A Ga atom (with a share of the trapped electrons; neighbours O at 1.84, 1.84 and 1.86 Å; nearest metal In at 2.57 Å; 3.54 Å from the defect) at interstitial H (charge -1; as a hydroxyl; nearest metals Zn at 2.6 Å, Zn at 2.7 Å, Zn at 2.8 Å, In at 2.9 Å and In at 3.3 Å) in a-InGaZnO₄ cooled at a rate of 270 × 10¹² K/s was studied in r2SCAN meta-GGA (remark: such values missed their lab check; a learned potential made the glass; metals trap two of the electrons, and in HSE06 such forms are almost never as stable as charge +1; includes a lasting rearrangement of the glass), where its nuclear quadrupole coupling constant C_Q of ⁷¹Ga equals 9.5 MHz and its quadrupole asymmetry parameter η equals 0.44.

Within LAK on r²SCAN geometries, a Ga atom (bonded to 4 O at 1.84 to 1.90 Å) (the lower in coupling of 2 such) in amorphous Ga₂O₃ (a-Ga₂O₃) (undefected host, quenched structure no. 4) (remark: such values missed their lab check; a learned potential made the glass) is found to have a nuclear quadrupole coupling constant C_Q of ⁷¹Ga of 12.6 MHz.

Within r²SCAN with semicore states, a Ga atom (bonded to 4 O at 1.80 to 1.89 Å) in amorphous In-Ga-Zn oxide (In:Ga:Zn = 2:2:1) (defect-free, quenched sample 3) (remark: such values missed their lab check; a learned potential made the glass) is found to have a nuclear quadrupole coupling constant C_Q of ⁷¹Ga of 21.6 MHz.